Calculated properties

crystal	functional	remark	result
elementary step SiH3N(CH3)2* + * → N(CH3)2* + SiH3* on Mo(110)	optB88-vdW//rev-vdW-DF2	the same calculation in rev-vdW-DF2 missed its lab check; it probably has a faster way to split	barrier height from the adsorbed reactant to the transition state 0.51 eV; transition-state energy referenced to the vapor-phase reactant -2.36 eV
the reaction CNH* → NH* + C* on Ru(0001)	optB88-vdW//rev-vdW-DF2	the same calculation in rev-vdW-DF2 missed its lab check	barrier height from the adsorbed reactant to the transition state 1.00 eV